Compound	Case	Functional	Remark	Result
adsorbate-free Mo (110) facet	C atom (bonded to H, 2 C and Zr; one of 5 alike) of intact adsorbed ZrCp(NMe2)3, adsorption density 0.89 nm⁻²	PBEsol ΔSCF on r2SCAN+rVV10 geometries	not checked against measurements; the hole is probably overscreened in this small cell; a charge-transfer final state, so the main line may lie higher	core-level C 1s binding-energy shift (relative to C bonded to H, 2 C and Zr in gaseous ZrCp(NMe2)3, after adding the adsorbate-free surface's work function) 0.03 eV
pristine p(2×2)-reconstructed Ge(100) with buckled dimers	C atom (bonded to 3 C and Ru) of intact adsorbed Ru(EtCp)2, adsorption density 0.78 nm⁻²	PBEsol ΔSCF on r2SCAN+rVV10 geometries	not checked against measurements; partly dissociated, with a bond stretched by over 18%; less sure, as electrons probably drifted into a level that the hole pulls down	core-level C 1s binding-energy shift (relative to C bonded to 3 C and Ru in gaseous Ru(EtCp)2) -0.08 eV
La2O3(0001) (hexagonal phase, clean surface)	C atom (in CHO2; bonded to H and 2 O) of reacted HCOOH (split into CHO2 (on La) and H (on O)), adsorption density 0.83 nm⁻²	PBEsol ΔSCF on r2SCAN+rVV10 geometries	not checked against measurements; other products may be lower; a little less sure, as it converged slowly	C 1s CLS (ref. C bonded to H and 2 O in HCOOH gas) -2.66 eV
Ru(0001) with 1 ML of H in fcc sites	C atom (in a molecule with no bond to the surface; bonded to 3 H and Si; one of 3 alike) of intact adsorbed trimethyl(pyrrolidino)silane, adsorption density 0.99 nm⁻²	r2SCAN ΔSCF on r2SCAN+rVV10 geometries	not checked against measurements; the hole is probably overscreened in this small cell	core-level C 1s binding-energy shift (relative to C bonded to 3 H and Si in gaseous SiMe3(NC4H8), after adding the adsorbate-free surface's work function) -0.82 eV; final-state (screening) part of the C 1s shift (relative to C bonded to 3 H and Si in gaseous SiMe3(NC4H8), after adding the adsorbate-free surface's work function) -1.37 eV